Calculated properties

[SCAN] V₄Co₃Ni₅Sn₄ (space group #215) (remark: doubtful: it includes the strain energy of another functional's geometry): energy of mixing from VCo2Sn and VNi2Sn in the Fm-3m structure = 6.257 meV/atom
[SCAN] V₂CoNi₃Sn₂ (space group #224) (remark: doubtful: it includes the strain energy of another functional's geometry): energy of mixing from VCo2Sn and VNi2Sn in the Fm-3m structure = 5.552 meV/atom